Calculations on AlGeNaO8Ti2 [Cm] with r2SCAN yield a ρ_calc of 4.08 g/cm^3, a ΔE vs. competing phases of 31 meV per atom and a cohesion energy of 5.94 eV per atom.
With r2SCAN, we obtain for Cu6Ga4S9 [P1] a ρ_calc of 4.59 g/cm^3, a ΔE vs. competing phases of 43 meV per atom and a cohesion energy of 3.82 eV per atom.
With r2SCAN+U, we obtain for CrGeLiO4 [Imma] a ρ_calc of 4.68 g/cm^3 and a ΔE vs. competing phases of -35 meV per atom. Experimentally, CrGeLiO4 (spinel, Fd-3m) has a density of 4.72 g/cm³ (X-ray density).
With r2SCAN+rVV10, we obtain for chalcopyrite CuInSe2 [I-42d] a ρ_calc of 5.77 g/cm^3, a ΔE vs. competing phases of -32 meV per atom and a cohesion energy of 3.58 eV per atom. Experiment gives CuInSe2 (I-42d) a density of 5.75 g/cm³ and a cohesive energy of 3.239 eV per atom (mass spectrometry).